First-principles data

[PET-OMat-S (machine-learned potential)] tetragonal Sc₂InGaAl₂N₆ [P4mm], 1 + 1 superlattice: formation energy = -0.9 eV per atom
[DFT-PBE] YNbN2Se [P-6m2] (remark: doubtful: it includes the strain energy of another functional's geometry): formation energy = -1.3 eV per atom
[DFT-PBEsol] Be2Fe2CoNiSi2 [P-4m2], 2 + 2 superlattice: formation energy = -0.6 eV per atom
[DFT-PBE] rhombohedral ordered Cd₀.₅Zn₀.₅S₀.₅Se₀.₅ [R3m]: formation energy = -0.6 eV per atom
[optB88-vdW] ZrWSSe3 [P3m1], 4 + 4 superlattice (remark: doubtful: it includes the strain energy of another functional's geometry): formation energy = -0.9 eV per atom
[DFT-PBEsol] Zr3CN [R-3]: formation energy = -1.1 eV per atom
[PET-OMat-S+D3(BJ) (machine-learned potential)] orthorhombic ordered InI₀.₅Br₀.₅ [Amm2], 3 + 3 superlattice: formation energy = -0.8 eV per atom
[DFT-PBE] monoclinic ordered Hf₀.₅Zr₀.₅TiN [Pm], 1 + 1 superlattice: formation energy = -1.2 eV per atom
[DFT-PBE] antiperovskite Sr₃SnO (remark: doubtful: it includes the strain energy of another functional's geometry): formation energy = -1.5 eV per atom
[DFT-r2SCAN] hexagonal In₂MnAlO₆ [P6̄m2], 1 + 1 superlattice (remark: doubtful: it includes the strain energy of another functional's geometry): formation energy = -2.3 eV per atom
[DFT-PBEsol] hexagonal Pd₂BiSn [P6̄m2]: formation energy = -0.4 eV per atom
[MS2] Re2Mo2S2Se5Te [P3m1], 2 + 2 superlattice (remark: doubtful: it includes the strain energy of another functional's geometry): formation energy = -0.3 eV per atom
[DFT-PBEsol] rhombohedral ordered MgS₀.₅Te₀.₅ [R3m]: formation energy = -1.1 eV per atom
[DFT (LDA)] Ta2ZrNbSi3Ge [Pm], 1 + 1 superlattice (remark: doubtful: it includes the strain energy of another functional's geometry): formation energy = -0.4 eV per atom
[DFT-PBEsol] trigonal ordered YAuSn₀.₅Ge₀.₅ [P3m1], 1 + 1 superlattice (remark: doubtful: it includes the strain energy of another functional's geometry): formation energy = -0.9 eV per atom
[DFT (LDA)] orthorhombic Sn₂Si₂CGe₃ [Pmm2] (remark: doubtful: it includes the strain energy of another functional's geometry): formation energy = 0.3 eV per atom
[PBE+D3(BJ)] tetragonal ordered AgGa₀.₅Al₀.₅Se₂ [I4̄] (remark: doubtful: it includes the strain energy of another functional's geometry): formation energy = -0.5 eV per atom
[PET-OMAD-S (machine-learned potential)] orthorhombic InGaAl₄P₂As₄ [Pmm2], 2 + 2 superlattice: formation energy = -0.4 eV per atom
[DFT-r2SCAN] tetragonal Al₂LaSbO₆ [P4/mmm], 1 + 1 superlattice: formation energy = -2.8 eV per atom
[DFT-PBE] calcite-type AlBO₃ [R3̄c] (remark: doubtful: it includes the strain energy of another functional's geometry): formation energy = -2.7 eV per atom
[DFT-PBEsol] orthorhombic TaVCN [Pmm2], 2 + 2 superlattice: formation energy = -0.7 eV per atom
[DFT-PBE] hexagonal Co₂AgPd [P6̄m2], 3 + 3 superlattice: formation energy = 0.3 eV per atom
[DFT-PBE] Ni7Sn2Si2 [P3m1], 4 + 4 superlattice: formation energy = -0.3 eV per atom
[DFT-r2SCAN] Y2TlInO2Se2 [Pmm2], 1 + 1 superlattice (remark: doubtful: it includes the strain energy of another functional's geometry): formation energy = -1.8 eV per atom